Computed values

FeCo$_{3}$B$_{4}$ (space group No. 8) by DFT-r2SCAN (remark: doubtful) -> alloy formation enthalpy from the Cmcm parent compounds FeB and CoB 21.78 meV atom⁻¹